{"compound": "PdPt2NiGe2", "space_group": "P3m1", "method": "r²SCAN", "unit-cell parameter a [Å]": 4.005, "c [Å]": 6.501, "mass per unit volume [g/cm3]": 12.88, "mean nearest-neighbor separation [Å]": 2.451, "minimum interatomic distance [Å]": 2.385}
{"compound": "tetragonal CaPdBN", "space_group": "P4/nmm", "method": "PET-MAD-S 1.6 (machine-learned potential)", "elastic stiffness c44 [GPa]": 60.85, "Poisson's ratio (Hill)": 0.275, "aggregate compressional wave velocity V_P [km/s]": 6.246, "transverse wave speed c_T in a polycrystalline solid [km/s]": 3.480, "Debye characteristic temperature from elastic data [K]": 485.4}
{"compound": "tetragonal BaMgAgGe2", "space_group": "I-4m2", "method": "PBEsol", "average volume per atom [Å³ per atom]": 22.9}
{"compound": "Ba8Ca", "space_group": "I4/mmm", "system": "(100) surface, 19.1 Å film", "method": "r²SCAN+rVV10", "surface formation energy [J m⁻²]": 0.47}